Relaxed structures from a DFT study of O on N's site at the intrinsic stacking fault on (111) in AlN (F-43m)

They can include metastable forms, forms that only their symmetry keeps from distorting, and reference structures, such as a clean host or a free molecule. Many lattices were held, and may come from another functional. Learned potentials proposed many of the starting structures, and made any amorphous part.

A periodic cell with the fault and a point defect at one site (132 Al, 131 N and 1 O atoms, charge +1), relaxed in r2SCAN:
264
Lattice="9.2651 -5.3492 0 0 10.6984 0 0 0 27.6933" pbc="T T T"
Al 4.633 -2.675 0.02
Al 7.722 -2.675 0.02
Al 0 0 0.021
Al 3.089 0 0.021
Al 6.177 -0.001 0.02
Al 1.545 2.674 0.021
Al 4.633 2.674 0.021
Al 7.721 2.674 0.02
Al 0.001 5.349 0.021
Al 3.089 5.349 0.02
Al 6.177 5.349 0.02
Al 1.545 8.024 0.021
N 4.634 -2.675 1.915
N 7.722 -2.675 1.915
N 0.001 0 1.916
N 3.09 0 1.916
N 6.178 0 1.915
N 1.545 2.674 1.916
N 4.634 2.674 1.915
N 7.722 2.674 1.915
N 0.001 5.349 1.915
N 3.089 5.349 1.915
N 6.178 5.349 1.915
N 1.545 8.024 1.915
Al 6.178 -3.566 2.539
Al 1.546 -0.892 2.54
Al 4.634 -0.892 2.54
Al 7.722 -0.892 2.539
Al 0.001 1.783 2.54
Al 3.09 1.783 2.541
Al 6.178 1.783 2.539
Al 1.546 4.458 2.54
Al 4.634 4.457 2.539
Al 7.722 4.457 2.54
Al 0.001 7.132 2.539
Al 3.09 7.132 2.539
N 6.179 -3.567 4.437
N 1.546 -0.892 4.438
N 4.635 -0.892 4.438
N 7.723 -0.892 4.437
N 0.002 1.783 4.438
N 3.09 1.783 4.438
N 6.178 1.783 4.437
N 1.546 4.458 4.438
N 4.634 4.457 4.437
N 7.723 4.457 4.438
N 0.002 7.132 4.437
N 3.09 7.133 4.437
Al 7.723 -4.458 5.057
Al 3.091 -1.783 5.057
Al 6.179 -1.784 5.056
Al 1.546 0.891 5.058
Al 4.635 0.891 5.057
Al 7.723 0.891 5.056
Al 0.002 3.566 5.057
Al 3.09 3.566 5.058
Al 6.178 3.566 5.057
Al 1.546 6.241 5.057
Al 4.635 6.241 5.056
Al 0.002 8.915 5.057
N 7.724 -4.458 6.958
N 3.091 -1.783 6.959
N 6.18 -1.784 6.957
N 1.546 0.891 6.96
N 4.634 0.891 6.958
N 7.723 0.891 6.956
N 0.003 3.566 6.959
N 3.09 3.566 6.959
N 6.178 3.565 6.957
N 1.547 6.242 6.957
N 4.635 6.241 6.955
N 0.002 8.916 6.958
Al 4.636 -2.675 7.572
Al 7.723 -2.675 7.574
Al 0.002 0 7.575
Al 3.091 0 7.575
Al 6.18 0 7.572
Al 1.546 2.675 7.575
Al 4.634 2.674 7.574
Al 7.723 2.674 7.572
Al 6.178 5.349 7.572
Al 0.002 5.35 7.572
Al 3.091 5.35 7.573
Al 1.546 8.024 7.574
N 4.635 -2.675 9.475
N 7.724 -2.675 9.479
N 0.003 0 9.482
N 3.09 0 9.482
N 6.18 0 9.475
N 1.546 2.674 9.482
N 4.633 2.674 9.479
N 7.722 2.674 9.475
N 0.002 5.35 9.475
N 3.091 5.35 9.475
N 6.178 5.348 9.475
N 1.546 8.025 9.48
Al 6.178 -3.568 10.091
Al 4.638 -0.894 10.09
Al 7.724 -0.89 10.091
Al 0 1.784 10.09
Al 3.092 1.784 10.09
Al 6.18 1.782 10.091
Al 1.546 4.461 10.09
Al 4.634 4.459 10.091
Al 7.72 4.456 10.09
Al 0 7.132 10.091
Al 3.092 7.132 10.091
Al 1.546 9.804 10.09
N 6.18 -3.568 11.994
N 1.546 -0.886 12.013
N 4.636 -0.893 11.993
N 7.724 -0.893 11.994
N 0.006 1.78 12.013
N 3.085 1.78 12.013
N 6.176 1.781 11.994
N 1.546 4.459 11.993
N 4.632 4.457 11.994
N 7.72 4.456 11.993
N 0.001 7.134 11.994
N 3.09 7.134 11.994
Al 1.545 0.891 12.549
Al 3.099 -1.787 12.61
Al 6.181 -1.786 12.613
Al 4.641 0.885 12.61
Al 7.722 0.891 12.612
Al 0.002 3.575 12.61
Al 3.089 3.575 12.611
Al 6.175 3.564 12.613
Al 9.257 3.562 12.61
Al 1.545 6.244 12.613
Al 4.634 6.241 12.612
Al 7.715 6.234 12.611
N 7.737 -4.464 14.5
N 3.087 -1.767 14.499
N 6.182 -1.786 14.5
O 1.545 0.89 14.492
N 4.618 0.885 14.5
N 7.721 0.891 14.499
N 0.014 3.555 14.499
N 3.076 3.556 14.5
N 6.173 3.563 14.501
N 1.545 6.245 14.5
N 4.633 6.24 14.499
N 0.003 8.931 14.499
Al 9.212 -3.536 15.141
Al 4.643 -0.898 15.129
Al 7.721 -0.889 15.122
Al 3.143 1.813 15.141
Al 6.18 1.782 15.123
Al 9.264 1.781 15.123
Al 1.545 4.469 15.129
Al 4.634 4.46 15.123
Al 7.712 4.451 15.128
Al 3.091 7.13 15.123
Al 6.175 7.131 15.123
Al 1.545 9.745 15.141
N 6.182 -3.569 17.001
N 1.545 -0.878 16.992
N 4.635 -0.893 17.004
N 7.726 -0.895 17.001
N 0.013 1.775 16.992
N 3.076 1.775 16.992
N 6.173 1.781 17.001
N 1.545 4.46 17.004
N 4.629 4.455 17.001
N 7.719 4.456 17.004
N 0.001 7.137 17.001
N 3.088 7.137 17.001
Al 3.095 -1.783 17.634
Al 6.181 -1.786 17.632
Al 4.636 0.886 17.634
Al 7.721 0.891 17.63
Al 0.004 3.571 17.635
Al 3.086 3.571 17.634
Al 6.174 3.564 17.632
Al 9.259 3.566 17.634
Al 1.545 6.244 17.632
Al 4.633 6.241 17.63
Al 7.718 6.234 17.635
Al 1.545 0.891 17.651
N 7.724 -4.458 19.516
N 3.086 -1.781 19.516
N 6.177 -1.784 19.516
N 1.544 0.891 19.522
N 4.63 0.892 19.516
N 7.721 0.891 19.515
N 0.001 3.563 19.516
N 3.088 3.563 19.515
N 6.177 3.566 19.516
N 1.544 6.241 19.516
N 4.633 6.24 19.515
N 0.002 8.917 19.516
Al 4.633 -2.675 20.153
Al 7.721 -2.675 20.156
Al 3.09 -0.001 20.159
Al 6.177 -0.001 20.154
Al 1.545 2.676 20.159
Al 4.633 2.674 20.155
Al 7.721 2.674 20.154
Al 0 5.349 20.154
Al 3.089 5.349 20.154
Al 6.176 5.349 20.154
Al 1.544 8.023 20.155
Al -0.001 10.697 20.159
N 4.632 -2.675 22.04
N 7.721 -2.675 22.041
N 0 0 22.043
N 3.088 0 22.043
N 6.176 0 22.04
N 1.544 2.674 22.043
N 4.632 2.674 22.041
N 7.721 2.674 22.04
N 0 5.348 22.04
N 3.088 5.348 22.04
N 6.177 5.349 22.04
N 1.544 8.024 22.041
Al 6.176 -3.567 22.676
Al 1.544 -0.892 22.678
Al 4.633 -0.892 22.676
Al 7.721 -0.892 22.676
Al -0.001 1.783 22.678
Al 3.089 1.783 22.678
Al 6.177 1.783 22.675
Al 1.544 4.458 22.676
Al 4.633 4.457 22.676
Al 7.72 4.457 22.676
Al 0 7.132 22.676
Al 3.088 7.132 22.675
N 6.177 -3.567 24.564
N 1.544 -0.892 24.566
N 4.633 -0.892 24.564
N 7.721 -0.892 24.564
N 0 1.783 24.566
N 3.088 1.782 24.566
N 6.177 1.782 24.564
N 1.544 4.457 24.564
N 4.632 4.457 24.564
N 7.721 4.457 24.564
N 0 7.132 24.564
N 3.088 7.132 24.564
Al 7.721 -4.458 25.196
Al 3.089 -1.784 25.195
Al 6.177 -1.784 25.195
Al 1.544 0.891 25.197
Al 4.633 0.891 25.196
Al 7.721 0.891 25.195
Al 0 3.566 25.196
Al 3.088 3.566 25.196
Al 6.177 3.565 25.195
Al 1.544 6.24 25.195
Al 4.632 6.24 25.195
Al 0 8.915 25.196
N 7.721 -4.458 27.087
N 3.089 -1.783 27.086
N 6.177 -1.784 27.086
N 1.545 0.891 27.088
N 4.633 0.891 27.087
N 7.721 0.891 27.086
N 0.001 3.566 27.087
N 3.089 3.566 27.087
N 6.177 3.565 27.086
N 1.545 6.241 27.086
N 4.633 6.24 27.086
N 0 8.915 27.087

A periodic cell with the fault and a point defect at one site (132 Al, 131 N and 1 O atoms, charge +1), relaxed in r2SCAN:
264
Lattice="9.2651 -5.3492 0 0 10.6984 0 0 0 27.6933" pbc="T T T"
Al 4.633 -2.675 0.021
Al 7.721 -2.675 0.021
Al 0 0 0.021
Al 3.089 0 0.021
Al 6.177 0 0.021
Al 1.544 2.674 0.021
Al 4.633 2.674 0.021
Al 7.721 2.675 0.021
Al 0 5.349 0.021
Al 3.089 5.349 0.021
Al 6.177 5.349 0.021
Al 1.545 8.023 0.021
N 4.633 -2.675 1.913
N 7.721 -2.675 1.913
N 0.001 0 1.913
N 3.089 0 1.913
N 6.177 0 1.913
N 1.545 2.674 1.913
N 4.633 2.674 1.913
N 7.721 2.674 1.913
N 0.001 5.349 1.913
N 3.089 5.348 1.913
N 6.177 5.349 1.913
N 1.545 8.023 1.913
Al 6.177 -3.567 2.541
Al 1.545 -0.892 2.542
Al 4.633 -0.892 2.542
Al 7.721 -0.892 2.541
Al 0 1.783 2.542
Al 3.089 1.783 2.542
Al 6.177 1.783 2.542
Al 1.545 4.457 2.542
Al 4.633 4.457 2.542
Al 7.722 4.457 2.542
Al 0.001 7.132 2.542
Al 3.089 7.132 2.542
N 6.178 -3.567 4.436
N 1.545 -0.892 4.437
N 4.633 -0.892 4.437
N 7.722 -0.893 4.437
N 0.001 1.782 4.437
N 3.089 1.782 4.437
N 6.177 1.782 4.437
N 1.545 4.456 4.437
N 4.633 4.456 4.437
N 7.722 4.456 4.437
N 0.001 7.131 4.437
N 3.089 7.132 4.437
Al 7.722 -4.459 5.06
Al 3.089 -1.784 5.061
Al 6.178 -1.784 5.06
Al 1.545 0.891 5.061
Al 4.633 0.891 5.061
Al 7.722 0.89 5.06
Al 0.001 3.565 5.061
Al 3.089 3.565 5.061
Al 6.177 3.565 5.061
Al 1.545 6.24 5.06
Al 4.633 6.24 5.06
Al 0.001 8.914 5.06
N 7.722 -4.459 6.958
N 3.089 -1.784 6.959
N 6.178 -1.784 6.958
N 1.546 0.89 6.96
N 4.633 0.89 6.96
N 7.722 0.89 6.958
N 0.002 3.564 6.959
N 3.089 3.564 6.96
N 6.177 3.564 6.959
N 1.545 6.24 6.958
N 4.633 6.24 6.958
N 0.001 8.914 6.958
Al 4.634 -2.676 7.578
Al 7.722 -2.676 7.578
Al 0.001 -0.001 7.579
Al 3.089 -0.001 7.581
Al 6.178 -0.001 7.579
Al 1.545 2.673 7.581
Al 4.633 2.673 7.581
Al 7.722 2.673 7.578
Al 0.001 5.348 7.578
Al 3.089 5.348 7.579
Al 6.177 5.348 7.578
Al 1.545 8.023 7.578
N 4.634 -2.675 9.48
N 7.722 -2.676 9.48
N 0.001 -0.001 9.48
N 3.089 0 9.484
N 6.177 -0.001 9.48
N 1.546 2.673 9.484
N 4.633 2.673 9.484
N 7.721 2.673 9.48
N 0.002 5.348 9.48
N 3.089 5.347 9.481
N 6.177 5.348 9.48
N 1.545 8.023 9.48
Al 6.178 -3.568 10.097
Al 4.634 -0.893 10.098
Al 7.722 -0.893 10.096
Al 0 1.781 10.098
Al 3.089 1.782 10.103
Al 6.178 1.781 10.099
Al 1.545 4.457 10.099
Al 4.633 4.457 10.098
Al 7.722 4.456 10.096
Al 0.001 7.131 10.097
Al 3.089 7.131 10.096
Al 1.544 9.805 10.098
N 1.545 -0.892 12.004
N 4.634 -0.892 12.004
N 7.722 -0.893 11.999
N 0.001 1.781 12.004
N 3.089 1.782 12.015
N 6.177 1.781 12.004
N 1.546 4.456 12.004
N 4.632 4.456 12.004
N 7.721 4.456 11.999
N 0.001 7.131 12
N 3.089 7.131 11.999
N 6.177 7.131 12
Al 6.179 -1.786 12.616
Al 9.264 -1.783 12.616
Al 1.54 0.888 12.616
Al 4.638 0.888 12.616
Al 7.724 0.889 12.616
Al 3.089 3.57 12.616
Al 6.179 3.566 12.616
Al 1.545 6.241 12.616
Al 4.633 6.241 12.616
Al 7.72 6.238 12.616
Al -0.001 8.913 12.616
Al 3.089 8.912 12.616
N 7.722 -4.459 14.508
N 6.177 -1.784 14.508
N 1.548 0.892 14.526
N 4.63 0.892 14.526
N 7.721 0.891 14.508
N -0.001 3.566 14.508
N 3.089 3.561 14.526
N 6.179 3.566 14.507
N 1.545 6.238 14.508
N 4.633 6.238 14.508
N 0.001 8.915 14.508
N 3.089 8.912 14.507
Al 3.089 1.782 15.043
Al 6.177 -3.567 15.114
Al 9.257 -3.562 15.112
Al 4.633 -0.903 15.112
Al 7.719 -0.891 15.117
Al 6.186 1.787 15.112
Al 1.536 4.461 15.112
Al 4.642 4.461 15.112
Al 7.724 4.458 15.117
Al 0.001 7.131 15.114
Al 3.089 7.129 15.117
Al 1.545 9.795 15.112
N 6.177 -3.567 17.002
N 1.557 -0.883 17.002
N 4.62 -0.883 17.002
N 7.717 -0.89 17.004
N 0.015 1.789 17.002
O 3.089 1.782 16.995
N 6.162 1.789 17.002
N 1.546 4.441 17.002
N 4.631 4.441 17.002
N 7.725 4.459 17.004
N 0 7.132 17.002
N 3.088 7.127 17.004
Al 7.718 -4.457 17.625
Al 6.177 -1.787 17.625
Al 9.255 -1.778 17.63
Al 1.491 0.86 17.64
Al 4.685 0.86 17.64
Al 7.724 0.892 17.625
Al 3.088 3.627 17.64
Al 6.186 3.571 17.63
Al 1.542 6.242 17.625
Al 4.635 6.242 17.625
Al 0 8.912 17.625
Al 3.089 8.903 17.63
N 7.725 -4.455 19.512
N 6.172 -1.781 19.512
N 9.263 -1.782 19.514
N 1.556 0.898 19.498
N 4.62 0.898 19.498
N 7.716 0.894 19.512
N 3.088 3.552 19.498
N 6.179 3.567 19.514
N 1.544 6.235 19.512
N 4.633 6.235 19.512
N 0.005 8.917 19.512
N 3.088 8.912 19.515
Al 7.717 -2.673 20.152
Al 3.088 -0.009 20.153
Al 6.178 -0.001 20.151
Al 9.261 0.002 20.152
Al 1.537 2.679 20.153
Al 4.64 2.679 20.153
Al 7.724 2.677 20.152
Al 9.264 5.348 20.151
Al 3.088 5.351 20.151
Al 6.18 5.351 20.152
Al 1.545 8.019 20.152
Al 4.632 8.019 20.152
N 7.72 -2.673 22.037
N 0.004 0.002 22.033
N 3.088 0.001 22.032
N 6.173 0.002 22.033
N 9.263 0.001 22.037
N 1.545 2.674 22.032
N 4.632 2.674 22.032
N 7.722 2.676 22.036
N 3.088 5.345 22.033
N 6.178 5.35 22.037
N 1.545 8.022 22.037
N 4.632 8.022 22.037
Al 6.177 -3.566 22.675
Al 9.264 -3.565 22.674
Al 4.632 -0.893 22.674
Al 7.719 -0.89 22.674
Al 3.088 1.783 22.673
Al 6.178 1.785 22.674
Al 1.542 4.458 22.674
Al 4.634 4.458 22.674
Al 7.723 4.459 22.674
Al 0 7.132 22.675
Al 3.088 7.13 22.674
Al 1.545 9.805 22.674
N 6.177 -3.566 24.561
N 1.545 -0.892 24.559
N 4.632 -0.892 24.559
N 7.72 -0.891 24.56
N 0 1.783 24.559
N 3.088 1.783 24.558
N 6.177 1.784 24.559
N 1.544 4.457 24.559
N 4.633 4.457 24.559
N 7.722 4.458 24.559
N 0 7.132 24.561
N 3.088 7.131 24.56
Al 7.721 -4.457 25.195
Al 3.089 -1.784 25.194
Al 6.176 -1.783 25.195
Al 1.544 0.892 25.194
Al 4.633 0.892 25.194
Al 7.721 0.892 25.195
Al -0.001 3.566 25.194
Al 3.088 3.566 25.194
Al 6.178 3.567 25.194
Al 1.544 6.24 25.195
Al 4.633 6.24 25.195
Al 0.001 8.915 25.195
N 7.721 -4.458 27.083
N 3.089 -1.783 27.083
N 6.177 -1.783 27.083
N 1.545 0.891 27.083
N 4.633 0.891 27.082
N 7.721 0.892 27.083
N 0 3.566 27.083
N 3.089 3.566 27.083
N 6.177 3.566 27.083
N 1.545 6.24 27.083
N 4.633 6.24 27.083
N 0.001 8.915 27.083

A periodic cell with the fault and a point defect at one site (132 Al, 131 N and 1 O atoms, charge +1), relaxed in r2SCAN:
264
Lattice="9.2651 -5.3492 0 0 10.6984 0 0 0 27.6933" pbc="T T T"
Al 4.632 -2.674 0.018
Al 7.721 -2.675 0.018
Al -0.001 0 0.019
Al 3.088 0 0.019
Al 6.176 0 0.018
Al 1.544 2.675 0.019
Al 4.632 2.674 0.019
Al 7.72 2.675 0.018
Al 0 5.349 0.018
Al 3.088 5.349 0.018
Al 6.176 5.349 0.018
Al 1.544 8.024 0.018
N 4.632 -2.674 1.915
N 7.721 -2.675 1.916
N -0.001 0 1.916
N 3.088 0 1.916
N 6.176 0 1.916
N 1.544 2.674 1.916
N 4.632 2.674 1.916
N 7.72 2.674 1.915
N 0 5.349 1.916
N 3.088 5.349 1.916
N 6.176 5.349 1.916
N 1.544 8.024 1.916
Al 6.176 -3.566 2.536
Al 1.544 -0.891 2.537
Al 4.632 -0.891 2.536
Al 7.721 -0.892 2.536
Al 0 1.783 2.537
Al 3.088 1.783 2.537
Al 6.176 1.783 2.537
Al 1.544 4.458 2.536
Al 4.632 4.458 2.537
Al 7.72 4.457 2.536
Al -0.001 7.132 2.535
Al 3.088 7.133 2.536
N 6.177 -3.566 4.435
N 1.544 -0.892 4.437
N 4.632 -0.892 4.437
N 7.721 -0.892 4.436
N 0 1.783 4.437
N 3.088 1.783 4.438
N 6.176 1.783 4.437
N 1.544 4.457 4.437
N 4.632 4.457 4.437
N 7.72 4.457 4.436
N 0 7.132 4.435
N 3.088 7.133 4.436
Al 7.72 -4.458 5.053
Al 3.088 -1.783 5.053
Al 6.177 -1.784 5.053
Al 1.544 0.891 5.053
Al 4.633 0.891 5.053
Al 7.721 0.891 5.053
Al 0 3.566 5.053
Al 3.088 3.566 5.053
Al 6.177 3.566 5.053
Al 1.544 6.241 5.053
Al 4.633 6.241 5.053
Al -0.001 8.915 5.053
N 7.721 -4.458 6.954
N 3.089 -1.783 6.958
N 6.177 -1.784 6.954
N 1.545 0.891 6.959
N 4.632 0.892 6.959
N 7.721 0.891 6.954
N 0.001 3.565 6.958
N 3.089 3.565 6.959
N 6.176 3.565 6.958
N 1.544 6.241 6.954
N 4.633 6.241 6.954
N 0 8.915 6.954
Al 4.634 -2.676 7.569
Al 7.72 -2.676 7.569
Al 3.089 -0.003 7.565
Al 6.179 -0.002 7.569
Al 1.542 2.675 7.565
Al 4.635 2.675 7.565
Al 7.722 2.674 7.569
Al 9.263 5.347 7.568
Al 0 5.35 7.569
Al 3.089 5.352 7.568
Al 6.177 5.35 7.569
Al 1.543 8.023 7.569
N 4.633 -2.673 9.472
N 7.723 -2.676 9.472
N 0 -0.001 9.471
N 3.089 0.005 9.487
N 6.178 -0.001 9.471
N 1.55 2.671 9.486
N 4.628 2.671 9.487
N 7.72 2.674 9.472
N 0.002 5.348 9.472
N 3.089 5.349 9.471
N 6.176 5.348 9.472
N 1.545 8.025 9.472
Al 3.089 1.783 10.023
Al 6.177 -3.567 10.089
Al 9.259 -3.57 10.087
Al 4.64 -0.896 10.087
Al 7.723 -0.893 10.09
Al 6.184 1.779 10.087
Al 1.545 4.465 10.087
Al 4.633 4.465 10.086
Al 7.72 4.456 10.09
Al 0.001 7.132 10.089
Al 3.089 7.133 10.09
Al 1.538 9.802 10.087
N 6.178 -3.566 11.987
N 1.556 -0.88 11.986
N 4.622 -0.88 11.986
N 7.719 -0.89 11.988
N 0.017 1.786 11.986
O 3.09 1.783 11.986
N 6.162 1.787 11.986
N 1.55 4.442 11.986
N 4.629 4.442 11.986
N 7.724 4.459 11.988
N 0.001 7.132 11.987
N 3.089 7.129 11.988
Al 6.179 -1.786 12.62
Al 9.258 -1.779 12.624
Al 1.492 0.861 12.64
Al 4.686 0.861 12.64
Al 7.725 0.891 12.62
Al 3.089 3.627 12.641
Al 6.185 3.57 12.624
Al 1.543 6.243 12.62
Al 4.635 6.243 12.621
Al 7.719 6.241 12.62
Al -0.001 8.912 12.62
Al 3.089 8.906 12.624
N 7.726 -4.456 14.498
N 3.089 -1.785 14.5
N 6.174 -1.781 14.498
N 1.557 0.899 14.49
N 4.621 0.899 14.49
N 7.717 0.893 14.498
N 0 3.567 14.5
N 3.089 3.552 14.491
N 6.179 3.567 14.5
N 1.545 6.236 14.498
N 4.633 6.236 14.498
N 0.005 8.918 14.498
Al 6.178 -3.566 15.127
Al 9.263 -3.561 15.132
Al 4.631 -0.897 15.131
Al 7.719 -0.89 15.129
Al 3.089 1.783 15.149
Al 6.181 1.788 15.131
Al 1.539 4.458 15.132
Al 4.639 4.458 15.132
Al 7.725 4.459 15.129
Al 0.001 7.132 15.127
Al 3.089 7.129 15.129
Al 1.548 9.802 15.132
N 6.177 -3.566 17.004
N 1.545 -0.889 17.005
N 4.633 -0.889 17.005
N 7.722 -0.892 17.005
N 0.003 1.782 17.005
N 3.089 1.783 17.012
N 6.175 1.782 17.005
N 1.547 4.456 17.005
N 4.631 4.456 17.005
N 7.721 4.457 17.005
N 0.001 7.132 17.004
N 3.089 7.133 17.005
Al 7.721 -4.458 17.634
Al 3.089 -1.783 17.634
Al 6.178 -1.783 17.634
Al 1.543 0.891 17.64
Al 4.635 0.891 17.641
Al 7.722 0.891 17.634
Al 0.001 3.566 17.634
Al 3.089 3.568 17.641
Al 6.177 3.566 17.634
Al 1.545 6.241 17.634
Al 4.633 6.241 17.634
Al 0 8.915 17.634
N 7.721 -4.458 19.52
N 3.089 -1.782 19.52
N 6.177 -1.783 19.519
N 1.544 0.892 19.523
N 4.633 0.892 19.523
N 7.721 0.892 19.519
N 0.001 3.566 19.52
N 3.089 3.566 19.523
N 6.177 3.566 19.52
N 1.545 6.241 19.52
N 4.633 6.241 19.519
N 0 8.916 19.519
Al 4.633 -2.675 20.155
Al 7.721 -2.675 20.155
Al 0 0 20.156
Al 3.089 0 20.158
Al 6.178 0 20.156
Al 1.544 2.675 20.158
Al 4.633 2.675 20.158
Al 7.721 2.675 20.155
Al 0 5.35 20.155
Al 6.177 5.349 20.155
Al 3.089 5.35 20.157
Al 1.544 8.024 20.155
N 4.633 -2.674 22.044
N 7.721 -2.675 22.043
N 0 0 22.044
N 3.088 0 22.045
N 6.177 0 22.045
N 1.544 2.675 22.045
N 4.633 2.675 22.045
N 7.721 2.675 22.044
N 0 5.349 22.044
N 3.088 5.35 22.045
N 6.176 5.349 22.044
N 1.544 8.024 22.043
Al 6.177 -3.566 22.676
Al 1.544 -0.891 22.676
Al 4.633 -0.891 22.676
Al 7.721 -0.892 22.676
Al 0 1.783 22.676
Al 3.088 1.783 22.677
Al 6.177 1.783 22.676
Al 1.544 4.458 22.676
Al 4.632 4.458 22.676
Al 7.72 4.458 22.676
Al 0 7.132 22.676
Al 3.088 7.133 22.676
N 6.176 -3.566 24.567
N 1.544 -0.891 24.567
N 4.632 -0.891 24.567
N 7.721 -0.892 24.567
N -0.001 1.783 24.567
N 3.088 1.783 24.568
N 6.176 1.783 24.567
N 1.544 4.458 24.567
N 4.632 4.458 24.567
N 7.72 4.458 24.567
N 0 7.132 24.567
N 3.088 7.133 24.567
Al 7.72 -4.458 25.194
Al 3.088 -1.783 25.195
Al 6.177 -1.783 25.194
Al 1.544 0.892 25.195
Al 4.632 0.892 25.195
Al 7.721 0.891 25.194
Al 0 3.566 25.194
Al 3.088 3.566 25.195
Al 6.176 3.566 25.194
Al 1.544 6.241 25.194
Al 4.632 6.241 25.194
Al -0.001 8.915 25.194
N 7.72 -4.458 27.088
N 3.088 -1.783 27.088
N 6.176 -1.783 27.088
N 1.543 0.892 27.088
N 4.632 0.891 27.088
N 7.721 0.891 27.088
N 0 3.566 27.088
N 3.088 3.566 27.089
N 6.176 3.566 27.088
N 1.544 6.241 27.088
N 4.632 6.241 27.088
N -0.001 8.915 27.088
